compound; space group; case; theory; remark; equilibrium E_a for diffusion via vacancies, from the ground-state site [eV]
hafnium; P6_3/mmc, no. 194; dissolved Ni; PBEsol on r²SCAN geometries; the same calculation in r2SCAN missed its lab check on differences between solutes; 2.97
Cu; Fm-3m; dissolved Sc; PBEsol on r²SCAN geometries; the same calculation in r2SCAN missed its lab check on differences between solutes; 1.71